Computed values

crystal; space group; system; functional; remark; result
Ag2HgSnSe2S2; C2; -; r²SCAN+rVV10; -; magnetic moment 0.00 μB/atom
CuScSi2O6; C2/c; -; the study of doping limits (r²SCAN, against HSE06's band edges); -; n-type doping limit below the conduction-band bottom 3.52 eV
MgNi4O8; R-3m; -; r²SCAN+U+rVV10; -; "electrons' least distance to the next band, among the states near their edge 0.00 eV; electron mass in the lightest direction 1.29 mₑ; electron mass in the heaviest direction 1.60 mₑ; distance from the electrons' edge to the other spin's 0.00 eV; electrons' distance to the next band at their edge 0.01 eV; holes' least distance to the next band, among the states near their edge 0.27 eV"
Mg3HfBe2B26; C2; -; r²SCAN+rVV10; -; formation energy -0.15 eV/atom
Mg7Be8InS16; P1; gap: own, wavelength: 589, thickness: 500; r²SCAN with independent particles and r²SCANh's gap, where absorption reaches 1 per μm; by direct transitions alone, 0.29 eV above the indirect gap; photon energy at which absorption reaches 1 per μm 1.77 eV
Al2WO6; Pnma; -; DD-r²SCANH with spin-orbit coupling; -; excess of the least direct gap over the band gap by DD-r2SCANH 0.00 eV
NiPtGe2; Pmn21; -; r2SCAN; -; formation energy -0.35 eV/atom
Ac2Zr2O7; Imma; -; HSE06; -; volume 15.0 Å³/atom